First-principles data

| Formula | Method | Remark | Result |
|---|---|---|---|
| Ba4As2O(001)/4H SiC(11-20) junction | r2SCAN+rVV10 with HSE06 band edges | - | valence-band edge of Ba4As2O above that of SiC 0.904 eV; conduction-band edge of Ba4As2O above that of SiC -1.10 eV |
| CdS1−xSex (x = 0.1875)–MgS1−xSex (x = 0.1875) heterointerface, strained to InP (001) | HSE06 with spin–orbit coupling | - | conduction-band edge of MgS0.8125Se0.1875 above that of CdS0.8125Se0.1875 1.39 eV; valence-band edge of CdS0.8125Se0.1875 above that of MgS0.8125Se0.1875 0.687 eV; calculated energy gap of CdS0.8125Se0.1875 1.90 eV; calculated energy gap of MgS0.8125Se0.1875 3.98 eV |
| InSe(0001) (P6_3/mmc) on an AgAlSe2(101) substrate | r2SCAN+rVV10 | - | work of separation per unit area 0.218 J/m^2; minimum distance across the interface d_min 2.79 Å; dipole potential step across the interface -0.353 eV |
| K2SnCl6(110)/CuInSe2(110) junction | r2SCAN+rVV10 with HSE06 band edges | - | valence-band edge of K2SnCl6 above that of CuInSe2 -3.16 eV; conduction-band edge of K2SnCl6 above that of CuInSe2 -0.208 eV |
| GaN–In0.0625Al0.4375Ga0.5N heterointerface, strained to GaN (10−10) | HSE06 with spin–orbit coupling | - | conduction-band edge of In0.0625Al0.4375Ga0.5N above that of GaN 0.268 eV; calculated energy gap of GaN 3.22 eV; calculated energy gap of In0.0625Al0.4375Ga0.5N 3.73 eV |
| Pnma Ni2Si(100) on P42/mmc PtS(101) | r2SCAN+rVV10 with HSE06 band edges | this method failed a lab check: a barrier's change between two metals on one substrate | ΦBn 0.666 eV; ΦBp 0.901 eV |
| MnGa(001) on a Pb2ZrTiO6(100) [perovskite (110)] substrate | r2SCAN+rVV10 | - | minimum distance across the interface d_min 1.91 Å |
| P-3m1 BaMg2Sb2(0001) on F-43m ZnTe(110) | r2SCAN+rVV10 with HSE06 band edges | - | valence-band edge of BaMg2Sb2 above that of ZnTe 0.208 eV; conduction-band edge of BaMg2Sb2 above that of ZnTe -0.659 eV |
| Sb(0001) on N-terminated ε-Fe2N-structured Ta2N(11−21) | r2SCAN+rVV10 | - | interface separation energy 0.720 J/m^2; equilibrium wetting angle θeq 0 °; vertical distance across the interface 1.99 Å |
| P-3m1 Ge2As2Te5(0001) on P-421m BaS3(100) | r2SCAN+rVV10 | - | work of separation per unit area 0.381 J/m^2; minimum distance across the interface d_min 3.21 Å; dipole potential step across the interface 0.0513 eV |
| Ti5Si4(101) on a Ba2HfS4(001) substrate, coincidence cell 2 | r2SCAN+rVV10 | - | minimum distance across the interface d_min 2.39 Å; dipole potential step across the interface 2.25 eV |
| MgAl2O4(110)/InGaP2(112) [zincblende (110)] junction | r2SCAN+rVV10 with HSE06 band edges | - | valence-band edge of MgAl2O4 above that of InGaP2 -3.47 eV; conduction-band edge of MgAl2O4 above that of InGaP2 2.02 eV |
| NiSi(111) on a TiB(001) substrate | r2SCAN+rVV10 | - | work of separation per unit area 4.35 J/m^2; minimum distance across the interface d_min 1.86 Å; CPD 0.916 eV |
| Zr(10-10) on a WO3(001) substrate | r2SCAN+rVV10 | - | minimum distance across the interface d_min 2.09 Å; dipole potential step across the interface -2.13 eV |
| NiSi on AlGaAs2(001) | r2SCAN meta-GGA | - | interface energy per unit area 1.45 J/m^2 |
| ZrO2–Pd3Au interface | r2SCAN meta-GGA | a learned potential made the glass; this method failed a lab check: effective work function on HfO₂ | effective work function 4.98 eV |